First-principles data

Calculations on RuZrSr$_{2}$O$_{6}$ (I4/m) (uniaxial strain ∥ [100]: +3.6%) with SevenNet-0 (machine-learned potential) yield a volume of 13.6 Å³/atom.
With PBEsol, we obtain for Zn$_{2}$As$_{2}$O$_{7}$ (C2/m) a hole mass (harmonic mean over directions) of 1.821 m_e.
With PBE+D3(BJ), we obtain for SnS$_{2}$ (P6$_{3}$/mmc) an energy relative to the P63mc structure of 274.9 meV/atom.
With Stillinger-Weber (force field), we obtain for Cd$_{3}$SeTe$_{2}$ (Imm2) (P = 8 GPa) a volume of 27.5 Å³/atom.